First-principles data

compound & symmetry & system & functional & 1D u_rms(Ni) at 298 K (r2SCAN) [Å] \\
\hline
LaNi2Al3 & Cmcm & element: Ni & r2SCAN, harmonic & 0.072 \\